Simulation summary

FeTa4Te4 (Pbam) / r2SCAN+rVV10 / magnitude of ms(Fe) with SOC 1.41 μ_B
indium protactinium sulfide In2Pa2S5 (Cmce) / r2SCAN+rVV10 / magnitude of ms(Pa) with SOC 0.68 μ_B / net spin magnetisation including spin-orbit coupling 1.85 μB per formula unit
thallium mercury plutonium bromide TlHgPuBr6 (P-31c) / r2SCAN+U / magnitude of ms(Pu) with SOC 4.65 μ_B / net spin magnetisation including spin-orbit coupling 4.86 μB per formula unit
RaCoO3 (P63/mmc) / r2SCAN+U / magnitude of ms(Co) with SOC 0.98 μ_B